DFT results

prereaction complex for gas-phase formation of RuH(CH₂CHCH₂)₂(CH₃) from Ru(CH₂CHCH₂)₂ and CH₄ by oxidative addition (OA), singlet state; ωB97M-V//ωB97X-D3(BJ) (remark: not checked against measurements); relative enthalpy at 298 K (vs. separated reactants) -29.4 kJ/mol
glassy SnO₂, reaction Sn-O + HCl → Sn-Cl + H-O of one molecule with one Sn-O bond, for one representative 2.22 Å Sn–O bond, attacked Sn coordinated by 7 O, leaving O by 3 Sn, at 113° and 139° to the breaking bond; r2SCAN+rVV10 (remark: this method missed its lab check on reaction energies; a learned potential made the glass; other bonds change too; the search is unsure in glasses with a metal; the molecule falls apart with no barrier; the attacked bond doesn't fully break); reaction free energy (25 °C, 1 bar of each gas) 2.74 eV; reaction free energy (400 °C, 1 bar of each gas) 3.37 eV; reaction free energy (900 °C, 1 bar of each gas) 4.18 eV
SiO₂(101) (α-cristobalite, 4.9 single silanols/nm²), band of the symmetric N-C stretch of CH3 bonded to N (2 modes per cell) at the reacting site before the step O-Hf(C5H5)(NMe2)2* → O-HfH(C5H5)(NMe2)* + MeN=CH2 (earlier: HfCp(NMe2)3 binds at O-H and loses NMe2 as HNMe2), 1.6 nm² surface cell; rev-vdW-DF2 (remark: such values missed their lab check in r2SCAN+rVV10); intensity-weighted band centre (harmonic) 921 cm-1
the reaction CF* → C* + F* on Pt(111); harmonic transition-state theory on RPBE//rev-vdW-DF2; log₁₀ of the forward rate constant kf (s⁻¹) at 200 °C -7.2; log₁₀ of the forward rate constant kf (s⁻¹) at 300 °C -3.6; log₁₀ of the forward rate constant kf (s⁻¹) at 400 °C -1.1; lg(k_rev/s⁻¹) at 300 °C, site-normalised, unit coverages 6.3
gas-phase dissociation Pt(CO)3(py)⁻ (in loosely held pieces) → Pt(CO)2(py)⁻ (as loosely held pieces) + CO, py: pyridine; ωB97M-V//ωB97X-D3(BJ) (remark: not checked against measurements); fragmentation energy at 0 K 1.16 eV
reaction Rh(EtCp)(CO)2* → Rh(EtCp)(CO)* + CO* on Rh(111) precovered with 7.6 CO per nm², supercell area of 1.57 nm²; rev-vdW-DF2 (remark: this method missed its lab check on clean surfaces' barriers); ETS − EIS, with the adsorbed reactant as initial state 0.03 eV; ΔETS relative to the clean surface (gas-phase reference for both) 0.43 eV
BPSG (Si₂₈B₆P₄O₇₅ model, Si:B:P = 14:3:2), reaction Si-O + H2S → Si-SH + H-O of one molecule with one Si-O bond, at one 1.6 Å bond picked for a low product, with the attacked Si bonded to 4 O, and the leaving O to 1 B and 1 Si at an angle of 140° to the bond, at the transition state; r2SCAN+rVV10 (remark: the glass is a bond-switching model); Bader charge on the attacked Si atom 3.14 e; Bader charge on the leaving O atom -1.52 e; Bader charge of the molecule-derived S -0.48 e; Bader charge q(H) of the transferred atom 0.52 e
gas-phase reaction WHCl₅ + H₂ → WH₂Cl₄ + HCl; ωB97M-V//ωB97X-D3(BJ) (remark: this method missed its lab check on transition metals' reaction enthalpies); reaction enthalpy ΔHr (298 K) 13.8 kJ/mol; free enthalpy of reaction ΔrG at 100 °C and 1 bar 4.6 kJ/mol; free enthalpy of reaction ΔrG at 200 °C and 1 bar 2.3 kJ/mol; free enthalpy of reaction ΔrG at 300 °C and 1 bar 0.3 kJ/mol; free enthalpy of reaction ΔrG at 400 °C and 1 bar -1.5 kJ/mol